We ran DFT-r2SCAN on HfZn$_{2}$Sn in P4/mmm and found that its cell volume per atom is 18 A^3/atom.